First-principles data

compound & symmetry & functional & result \\
\hline
Li$_{6}$NCl$_{3}$ & P-3m1, #164 & hybrid DFT (HSE06) & cell length a 3.615 Å; unit cell dimension c 12.46 Å; mass per unit volume 1.907 g/cc; avg. NN distance r$_{NN}$ 2.257 Å \\
Zr$_{4}$Ge$_{2}$CN & P-3m1, #164 & OFR2 & formation energy from the elements -1.1 eV per atom \\